DFT results

Crystal & Space group & Case & Theory & Result & expt. \\
\hline
Ni$_{2}$CoRu & R-3m, No. 166 & - & GGA-PBEsol & density 10.17 g cm⁻³; mean NN distance 2.475 angstrom; cell length a 2.535 angstrom; length of lattice vector c 24.42 angstrom; Ru-site bond length averaged over the 12 nearest neighbours 2.546 angstrom & - \\
Mg3SeTe2 & Imm2 & - & HSE06 & calculated band-gap energy 2.99 eV & - \\
ZrGe$_{2}$SiO$_{8}$ & C2, No. 5 & biaxial ε$_{∥}$ = -1.5%, (001) plane & GGA-PBE & cell volume per atom 17.1 Å^3/atom & - \\
wurtzite CuCl & - & - & GGA-PBEsol & cell length a 3.720 angstrom; length of lattice vector c 6.196 angstrom; density 4.428 g cm⁻³; mean NN distance 2.275 angstrom & a = 3.91, c = 6.42 Å (high-temperature form, above 412 C); CuCl (phase not stated): density = 4.14 g/cm³ (cubic crystals) \\